Simulation summary

Compound; Space group; System; Theory; Re displacement from the ideal lattice site [angstrom]
3C-SiC; F-43m; Re on Si's site, charge +1, 2 unpaired electrons; r2SCAN meta-GGA; 0.00